Calculated properties

non-crystalline Al2O3 with 7.2 surface OH groups per square nanometer, reaction [CH3S]* + MoO2Cl2 → Cl* + [CH3S]MoO2Cl at a full inhibitor layer of methanethiol (bound by MeSH + OH* → CH3S* + H2O; 4.5 per nm²), less one molecule per cell,, surface cell area 1.11 nm² by r2SCAN+rVV10 (remark: one patch of a glass that a learned potential made; the slab has a lower form) → Bader charge on the reacting Al atom in the transition state 2.55 e, Bader charge on the reacting S atom in the transition state -0.64 e, Bader charge on the reacting Mo atom in the transition state 2.41 e, Bader charge on the reacting Cl atom in the transition state -0.67 e